Simulation summary

RPBE//r2SCAN+rVV10 predicts that the reaction O-Zr(C5H5)(NMe2)2* + NH2 → O-Zr(C5H5)(NMe2)(NMeCH2)* + NH3 (hydrogen abstraction by a radical; following O-H* + ZrCp(NMe2)3 → O-Zr(C5H5)(NMe2)2* + HNMe2; the grafted Zr is bonded to one O of the surface) on α-cristobalite SiO2(101) slab with 4.9 single Si–OH groups per square nanometer of surface (1.63 nm² supercell) (remark: not checked against measurements; no other adsorption site was searched) has an adsorption energy before reaction (negative if bound) of -0.07 eV.
ωB97M-V//r2SCAN+rVV10 gives the reaction N-H* + InMe3 → N-InMe2* + CH4 (first ligand exchange) on silicon (100)-(2×1) surface passivated with one NH2 and one H per dimer, NH2 groups in a line on one side of the dimer row (1.18 nm² surface cell) (remark: not checked against measurements) an adsorption energy before reaction (negative if bound) of -1.00 eV, a reaction energy (from the separated reactants to the separated products) of -1.41 eV, a reaction energy (from the separated reactants to the adsorbed products, before desorption) of -1.59 eV and a desorption energy of the gaseous product of 0.18 eV.